First-principles data

r2SCAN meta-GGA gives GdIn (space group P4/mmm) a maximum local spin magnetic moment μ_spin within a sphere of 7.42 μB.
r2SCAN meta-GGA gives Nb3CSe3 (space group P2_1/m) an ε2^inter(3 eV) of 9.7 and an ε2^inter(5 eV) of 12.